Computed values

Formula  Symmetry  Functional  Result
IrRh2Y  R-3m  r2SCAN  number of 4d electrons per yttrium atom in filled states 2.0; DOS-weighted average of E − EF over occupied Y 4d states -2.54 eV; number of 4d electrons per rhodium atom in filled states 8.2; DOS-weighted average of E − EF over occupied Rh 4d states -2.77 eV; number of 5d electrons per iridium atom in filled states 8.0; DOS-weighted average of E − EF over occupied Ir 5d states -2.76 eV
Ge3(BF4)F5  P21/c  r2SCAN+rVV10  number of 4s electrons per germanium atom in filled states 1.7; occupied Ge 4s band center relative to the valence band maximum -3.48 eV; number of 4p electrons per germanium atom in filled states 0.9; occupied Ge 4p band center relative to the valence band maximum -3.42 eV; number of 2p electrons per boron atom in filled states 0.8; occupied B 2p band center relative to the valence band maximum -5.80 eV